{"formula": "vacuum-separated Hf₀.₅Zr₀.₅O₂ (101) slab containing 8 cation planes and constructed from the non-centrosymmetric orthorhombic structure (space group Pca2_1)", "case": "P ∥ c, alternating Hf/Zr planes, 1 H₂O(ads) per face and 1 H⁺ moved (P+ face → P− face) per 37 Å²", "xc": "r2SCAN+rVV10", "remark": "the same calculation in HSE06 missed its lab check; sensitive to the arrangement of H; the k-mesh can miss a band edge", "ionisation energy from the bulk band edge (polarisation's positive face) [eV]": 6.29, "ionisation potential from the bulk valence band maximum at the negatively polarised face [eV]": 6.58}
{"formula": "4H-SiC", "sg": "#186", "case": "vacancy-fluorine pair (V_Si–Fᵢ), 4H polytype, charge -1, spin 1, on the hexagonal site of Si, about Cs symmetry, nucleus: C with 3 Si at 1.81 to 1.83 Å, with the most spin, mean of 3 alike", "xc": "DD-PBE0 on HSE06 geometries", "isotropic ¹³C hyperfine coupling constant [MHz]": 50.8, "¹³C anisotropic hyperfine parameter b (A∥ = a + 2b) [MHz]": 23.6, "atomic spin population (Voronoi partitioning) [electrons]": 0.513}
{"formula": "orthorhombic (Pca2_1) Hf₀.₅Zr₀.₅O₂(001) ferroelectric capacitor with W(110) electrodes at zero bias", "case": "6 cation planes thick, ordered alloy, bcc W strained to fit the film, abrupt single-domain model, polarization counted from cubic fluorite, planes counted from the interface that the polarization points away from", "xc": "r2SCAN+rVV10", "remark": "not checked against measurements", "layer-averaged cation Bader charge (cation layer 1) [e]": 2.45, "layer-averaged cation Bader charge (cation layer 2) [e]": 2.67, "layer-averaged cation Bader charge (cation layer 3) [e]": 2.67, "layer-averaged cation Bader charge (cation layer 4) [e]": 2.67, "layer-averaged cation Bader charge (cation layer 5) [e]": 2.66, "layer-averaged cation Bader charge (cation layer 6) [e]": 2.28}
{"formula": "B1 MgO", "case": "vacancy-vacancy pair (V_Mg–V_O), charge +1, spin 1/2, about C4v symmetry, nucleus: Mg with 6 O at 2.00 to 2.24 Å, 2.24 Å from the atom with the most spin", "xc": "hybrid DFT (HSE06)", "remark": "the isotropic part lacks core polarization", "magnesium-25 hyperfine interaction along the principal axis of weakest coupling [MHz]": 3.94, "magnesium-25 hyperfine interaction along the principal axis of second-strongest coupling [MHz]": 6.41, "²⁵Mg principal hyperfine coupling constant of largest magnitude [MHz]": 6.41}
{"formula": "amorphous In-Ga-Zn oxide (In:Ga:Zn = 3:1:2)", "case": "In atom (bonded to 6 O at 2.07 to 2.58 Å), defect-free, quenched sample 6", "xc": "DFT (r2SCAN)", "remark": "such values missed their lab check, which had only other elements; a learned potential made the glass", "QCC C_Q for In-115 [MHz]": 359, "EFG tensor asymmetry": 0.25}
{"formula": "the gas-phase ion-pair formation e⁻ + AlCl3(OH2) → AlCl2(OH2)⁺ + Cl⁻ + e⁻", "xc": "ωB97M-V//ωB97X-D3(BJ)", "remark": "not checked against measurements", "0 K thermochemical limit for the reaction [eV]": 7.93}
{"formula": "monoclinic ZrO₂", "sg": "#14", "case": "sodium-for-zirconium substitution, growth conditions chosen to minimise the dopant's formation energy, chemical potentials of -2.26 eV (Na) and -9.04 eV (Zr) referenced to the elements", "xc": "r2SCAN with HSE06 band edges", "remark": "an unsure finite-size correction; not checked against measurements", "E_f(q = -3, EF = E_VBM) [eV]": 8.92, "midgap formation energy [eV]": 1.11}
{"formula": "elementary step SiBr* + H* → HBr* + Si* on NbSi₂(101̄2) with Si termination", "xc": "RPBE//rev-vdW-DF2", "remark": "not checked against measurements", "reaction energy with each species adsorbed separately [eV]": 1.43}
{"formula": "2×1-reconstructed Si(001), otherwise H-terminated", "case": "reaction PH3(g) → PH2* + H* (dissociative adsorption) at the two atoms of one dimer (bare Ge and bare Ge), 2.36 nm² slab cell", "xc": "r2SCAN+rVV10", "zero-point vibrational contribution to the activation energy out of the adsorbed precursor state [eV]": -0.10, "zero-point energy correction to the transition-state energy relative to the separated reactants [eV]": -0.01, "ΔE_ZPE of adsorption, prior to reaction [eV]": 0.09, "ZPE correction to the reaction energy, separated reactants → product [eV]": 0.04}
{"formula": "cubic Y2O3", "sg": "Ia-3", "case": "B on O's site", "xc": "r2SCAN with HSE06 band edges", "remark": "an unsure finite-size correction; a charge may not be stable", "ZPL position for electron capture by a center of charge +4 [eV]": 3.04, "reorganization energy for electron capture by the q = +4 defect [eV]": 1.48, "PL FWHM (300 K, electron capture, initial charge +4) [eV]": 0.68}
{"formula": "La-doped wurtzite GaN with La on 8.33% of cation sites", "case": "cell and ions relaxed to zero stress, single Ga₄₄La₄N₄₈ SQS cell", "xc": "DFT-PBEsol", "remark": "not checked against measurements", "a-axis lattice parameter [angstrom]": 3.253, "lattice constant c [angstrom]": 5.254}
{"formula": "a-Si₃N₄ with an areal density of 4.3 per nm² for NH₂ and 4.3 per nm² for NH", "case": "reaction N-H* + WCl5 → N-WCl4* + HCl at a full inhibitor layer of acetylacetone (enol) (bound by Hacac + NH2* → C5H7O2* + NH3; 3.4 per nm²), 1.16 nm² periodic slab, gas held at 10 Pa", "xc": "transition-state theory on optB88-vdW//r2SCAN+rVV10", "remark": "not checked against measurements; a structure isn't fully relaxed; from a constrained structure, not a true saddle; its edge-sharing tetrahedra may be unusually reactive; one patch of a glass that a learned potential made; other bonds change too; the slab has a lower form; with estimated vibrations", "log10(k/s⁻¹) from the adsorbed state at 400 °C": -20.5}
{"formula": "diamond cubic Si", "sg": "Fd-3m", "case": "interstitial Ca, charge +1, spin 1/2, about C3v symmetry", "xc": "DD-PBE0 on HSE06 geometries", "remark": "probably depends on the cell's size", "net spin magnetization summed over all Ca sites [electrons]": 0.07, "net spin magnetization summed over all Si sites [electrons]": 0.93}
{"formula": "added magnesium atom in amorphous SiO₂ with OH/Si = 1/6", "case": "net charge +2, mean of the cells", "xc": "PBEsol on r2SCAN geometries", "remark": "not checked against measurements; the glass is a bond-switching model; a lower path may be missing", "overall barrier to travel 10 Å from the most stable position [eV]": 1.71}
{"formula": "substitutional S on Co sites at the Σ11 (113)[11̄0] STGB in fluorite CoSi₂", "case": "2.13 at/nm² of solute", "xc": "PBEsol + Landauer transport", "remark": "the same calculation in r2SCAN missed its lab check on pure metals' clean boundaries; may not be converged", "change in specific resistance relative to the clean grain boundary [fΩ m²]": 0.64, "specific resistance [fΩ m²]": 2.51, "electron reflection coefficient R (mean) [%]": 67.0, "ballistic Landauer conductance per unit area [×10¹⁵ S/m²]": 0.2669}
{"formula": "Ta(N(CH3)2)2(NH3) adsorbed on N-terminated ε-TaN(10-11)", "xc": "rev-vdW-DF2", "minimum adsorbate–surface Ta–N distance [angstrom]": 2.19, "d_min(Ta_ads-Ta_surf) [angstrom]": 2.71, "minimum adsorbate–surface N–Ta distance [angstrom]": 2.21, "Ta–C bond length in the adsorbate [angstrom]": 2.63, "Ta–H bond length in the adsorbate [angstrom]": 2.15, "C–H bond length in the adsorbate [angstrom]": 1.14}
{"formula": "Ni₃Si", "sg": "#221", "case": "carbon interstitial, p(CH₄) = p(H₂) = 1 bar, assuming no compound formation", "xc": "PBEsol on rescaled r2SCAN geometries", "remark": "not checked against measurements", "base-10 logarithm of the solid solubility of carbon at 100 °C in atoms per matrix atom": -26.8, "base-10 logarithm of the solid solubility of carbon at 400 °C in atoms per matrix atom": -12.9, "base-10 logarithm of the solid solubility of carbon at 800 °C in atoms per matrix atom": -6.3}
{"formula": "pair of neutral O and La atoms in vacuum", "case": "lowest electronic state found, classical scattering, repulsive part of the potential, vs. center-of-mass energy", "xc": "scalar-relativistic r2SCAN", "remark": "not checked against measurements", "transport cross section at 100 eV [Å²]": 2.98, "transport cross section at 300 eV [Å²]": 1.89, "transport cross section at 1000 eV [Å²]": 0.931}
{"formula": "wurtzite AlN", "case": "platinum-for-aluminum substitution", "xc": "r2SCAN with HSE06 band edges", "remark": "such peaks were too low in GaN", "luminescence peak if a centre of charge -1 captures a hole radiatively [eV]": 2.35}
{"formula": "single C_Ru defect on a site 2.3 Å under the stepped (101̄5) surface of Ru", "case": "C does not stay on-site when relaxed", "xc": "rev-vdW-DF2", "remark": "this method missed its lab check on pure metals", "ΔE for host + CH₄(g) → host with C in place of one Ru + 2 H₂(g) + Ru(s) [eV]": 2.98, "segregation energy relative to the equivalent site 3.9 Å below the surface (negative if this site is favored) [eV]": -1.30}
{"formula": "Ni(EtCp)2 adsorbed on Ni/Si-terminated NiSi(111)", "xc": "rev-vdW-DF2", "minimum adsorbate–surface C–Si distance [angstrom]": 1.97, "longest C–C bond in the adsorbed species [angstrom]": 1.55, "maximum Ni–C bond distance in the adsorbate [angstrom]": 2.16}
{"formula": "dried amorphous SiO₂ with 1.4 × 10¹⁴ free OH/cm² and strained, exposed surface Si", "case": "reaction O-H* + SnCl4 → O-SnCl3* + HCl, lateral cell area: 1.45 nm²", "xc": "optB88-vdW//r2SCAN+rVV10", "remark": "not checked against measurements; one patch of a glass that a learned potential made; the slab has a lower form", "energy of the adsorbed products relative to the separated reactants [eV]": -0.30, "overall energy change of reaction from isolated reactants to isolated products [eV]": 0.04, "energy of desorption of the volatile product [eV]": 0.35}
{"formula": "gaseous TiCl2I", "case": "name: dichloroiodotitanium", "xc": "ωB97X-D3(BJ)", "harmonic frequency 1 of 6 (lowest to highest) [cm-1]": 74, "harmonic frequency 2 of 6 (lowest to highest) [cm-1]": 78, "harmonic frequency 3 of 6 (lowest to highest) [cm-1]": 88, "harmonic frequency 4 of 6 (lowest to highest) [cm-1]": 272, "harmonic frequency 5 of 6 (lowest to highest) [cm-1]": 456, "harmonic frequency 6 of 6 (lowest to highest) [cm-1]": 512}
{"formula": "bare Mo(110)", "case": "reaction SiH2(NEt2)2 → SiH(NEt2)2* + H* (SiH2(NEt2)2 = bis(diethylamino)silane), 1.12 nm² cell", "xc": "r2SCAN+rVV10", "remark": "not checked against measurements", "energy of the adsorbed products relative to the separated reactants [eV]": -3.77}
{"formula": "interstitial O in a stack of amorphous HfO2 between Pt(111) electrodes", "case": "1.9 Å from the electrode's outer plane at interface 2, 9.9×10¹³ per cm²", "xc": "hybrid DFT (HSE06)", "remark": "one site in one model; run without spin", "electron transfer to the electrode from the defect (QTAIM/Bader), number of electrons": -0.84, "oxygen Bader charge [e]": -1.16}
{"formula": "gas-phase abstraction Ru(cymene)(tmm) + OH → Ru(cyclo[C(CH(CH2)(CH3))CHCHC(CH3)CHCH])(tmm) + H2O", "case": "cymene: p-cymene, tmm: trimethylenemethane", "xc": "ωB97M-V//ωB97X-D3(BJ)", "remark": "this method missed its lab check on activation energies", "enthalpy barrier at 298 K with respect to the free reactants on the doublet potential energy surface [kJ/mol]": -5.9}
{"formula": "vacancy-compensated Ge-doped zinc-blende Al₀.₆₇Sc₀.₃₃N (Ge on 18.8% and vacancies on 6.25% of cation sites)", "case": "cell and ions relaxed to zero stress, single Al₂₀Sc₁₆Ge₉N₄₈ SQS cell", "xc": "DFT (LDA)", "remark": "not checked against measurements", "a-axis lattice parameter [angstrom]": 4.514}
{"formula": "gas-phase dissociative electron attachment e⁻ + ZrCpBr2 → ZrCpBr + Br⁻", "xc": "r2SCAN-D4//ωB97X-D3(BJ)", "remark": "not checked against measurements", "0 K thermochemical limit for the reaction [eV]": 1.14}
{"formula": "amorphous Si2N2O", "case": "reaction Si-N + NH3 → Si-NH2 + H-N of one molecule with one Si-N bond, lowest found in a search over such bonds", "xc": "r2SCAN on r2SCAN+rVV10 geometries", "remark": "barely checked against measurements; a learned potential made the glass; probably about 0.2 eV too low, to judge by coupled cluster on molecules", "energy of the activated complex relative to the free gas and the bare glass [eV]": 0.33}
{"formula": "aqueous cleavage of the Hf-N bond of Hf(NH2)3-NHHf(NH2)3 (a cluster model of a nitrogen-rich nitride of Hf) by H3PO4", "case": "3 extra explicit H2O, [etchant] = 1 M, incoming ligand coordinates to the metal first", "xc": "LC-ωPBE-D3(BJ)/SMD//B3LYP-D4", "remark": "this method missed its lab check; includes the metal's uptake of water; the metal may hold too few waters; forms with a further bridge, which can be much lower, were left out", "relative Gibbs energy of IM3 (bond unbroken, new non-aqua ligand on the metal center, separated reactants = 0, 25 °C) [kJ/mol]": -639.1, "ΔG_TS4 relative to the sum of the isolated reactants (H transfer, T = 25 °C) [kJ/mol]": -610.2, "Gibbs energy of the fourth intermediate relative to the separated reactants (with the bond whole and a new group other than water on the metal, 25 °C) [kJ/mol]": -615.8, "Gibbs free energy of the fifth transition state (Hf–N bond cleavage) relative to the separated reactants at 25 °C [kJ/mol]": -557.3, "relative Gibbs energy of the post-reaction complex (25 °C, separated reactants as zero) [kJ/mol]": -584.4}
{"formula": "pair of neutral V and Tl atoms in vacuum", "case": "lowest electronic state found, classical scattering, repulsive part of the potential, vs. center-of-mass energy", "xc": "scalar-relativistic CCSD(T)", "remark": "not checked against measurements", "transport cross section at 100 eV [Å²]": 4.83}
{"formula": "sapphire (Al₂O₃)", "case": "germanium-hydrogen pair (Ge_Al–Hᵢ), charge -1, spin 1/2, about C3 symmetry, nucleus: Al with 6 O at 1.80 to 1.99 Å, 3.83 Å from the atom with the most spin, mean of 3 alike", "xc": "hybrid DFT (HSE06)", "remark": "the isotropic part lacks core polarization", "²⁷Al isotropic hyperfine coupling constant [MHz]": 3.88, "axial hyperfine coupling constant b of ²⁷Al with A∥ = a + 2b [MHz]": 0.56}